According to BEEF-vdW, KHCl₂ (space group R-3m, rhombohedral) has a heat of formation of -1.31 eV atom⁻¹. According to vdW-DF-cx, TiCu₂ intermetallic (space group Cmcm, orthorhombic) has a heat of formation of -0.11 eV atom⁻¹. At the MACE-MPA-0 (machine-learned potential) level, BaSr₂Ga intermetallic (space group P4/mmm, tetragonal) shows a heat of formation of -0.18 eV atom⁻¹. At the DFT-PBEsol level, In₇P₄As₃ (space group R3m, rhombohedral) shows a heat of formation of -0.19 eV atom⁻¹. According to MACE-MPA-0 (machine-learned potential), BaCaSi4 (space group C2221) has a heat of formation of -0.33 eV atom⁻¹. According to PET-OMat-S (machine-learned potential), ordered Cs₀.₅Rb₀.₅CaSb (space group P4mm, tetragonal) has a heat of formation of -0.81 eV atom⁻¹. At the DFT-PBEsol level, RuCoPbO6 (space group P312) shows a heat of formation of -1.04 eV atom⁻¹. At the DFT-PBEsol level, ScSeF (space group P4/nmm) shows a heat of formation of -2.63 eV atom⁻¹. At the r²SCAN+D3(BJ)-ATM level, RbCdYBr₆ (rubidium cadmium yttrium bromide) (space group P312, trigonal) shows a heat of formation of -1.94 eV atom⁻¹. At the DFT-PBEsol level, Ba4Ta2O9 (space group P63/m) shows a heat of formation of -3.04 eV atom⁻¹. At the r²SCAN+rVV10 level, Mo3WSSe7 (space group Pm) shows a heat of formation of -0.76 eV atom⁻¹. According to LAK, Ga₂Al₂N₃P (space group Cmm2, orthorhombic) (remark: doubtful: it includes the strain energy of another functional's geometry) has a heat of formation of -0.76 eV atom⁻¹. At the DFT-PBEsol level, Mo2P3 (space group P-6m2) shows a heat of formation of -0.64 eV atom⁻¹. According to DFT-PBEsol, B₈P₅Sb₃ (space group Pm, monoclinic) has a heat of formation of -0.02 eV atom⁻¹. According to MACE-MPA-0+D3(BJ) (machine-learned potential), GaBNAs (space group P-6m2, hexagonal) (remark: doubtful: it relaxed to a cell whose proportions differ from the given one's by over 8%) has a heat of formation of 0.14 eV atom⁻¹. At the DFT-HSE06 level, Ni₃CuSn₂ intermetallic (space group P6/mmm, hexagonal) (remark: doubtful: it includes the strain energy of another functional's geometry) shows a heat of formation of -0.05 eV atom⁻¹. At the revTPSS level, TiRhCuPb intermetallic (space group F-43m, cubic) shows a heat of formation of -0.18 eV atom⁻¹. At the DFT (LDA) level, CaCuAsN (space group P4/nmm, tetragonal) shows a heat of formation of -0.67 eV atom⁻¹. At the DFT-HSE06 level, ScPtCoIn intermetallic (space group F-43m, cubic) shows a heat of formation of -0.90 eV atom⁻¹. At the DFT-r2SCAN level, ordered CdS₀.₈Te₀.₂ (space group I-4m2, tetragonal) shows a heat of formation of -0.75 eV atom⁻¹. According to BEEF-vdW, KNbS2 (space group P63/mmc) has a heat of formation of -1.23 eV atom⁻¹. At the rev-vdW-DF2 level, InGaNSb (space group Pm, monoclinic) (remark: doubtful: it includes the strain energy of another functional's geometry) shows a heat of formation of 0.06 eV atom⁻¹. According to PET-MAD-S 1.6 (machine-learned potential), VRuAs (vanadium ruthenium arsenide) (space group F-43m, cubic) has a heat of formation of -0.44 eV atom⁻¹. According to r²SCAN+D3(BJ), SiGe3S4 (space group Cm) has a heat of formation of -0.39 eV atom⁻¹. According to DFT-HSE06, CoPt2Al4 (space group R-3m) has a heat of formation of -0.96 eV atom⁻¹. According to DFT-HSE06, Sn₃S₃Se₂Te (space group P3m1, trigonal) (remark: doubtful: it includes the strain energy of another functional's geometry) has a heat of formation of -0.27 eV atom⁻¹. According to PBEsol+D3(BJ), Cu₂ZnGeTe₄ (space group I-42m, tetragonal) (remark: doubtful: it includes the strain energy of another functional's geometry) has a heat of formation of -0.04 eV atom⁻¹. According to vdW-DF3-opt2, RuIr3 (space group Cmmm) has a heat of formation of -0.02 eV atom⁻¹. At the DFT-PBEsol level, Ra₂ZnSO₆ (space group Fm-3m, cubic) shows a heat of formation of -1.75 eV atom⁻¹. At the PET-OMat-S (machine-learned potential) level, RbNaLiSb (rubidium sodium lithium antimonide) (space group R3m, rhombohedral) shows a heat of formation of -0.45 eV atom⁻¹. According to DFT (LDA), NbNiGe (niobium nickel germanide) (space group F-43m, cubic) has a heat of formation of -0.34 eV atom⁻¹. According to DFT-HSE06, Sn₃PbGe₈ (tin lead germanide) (space group Cm, monoclinic) has a heat of formation of 0.10 eV atom⁻¹.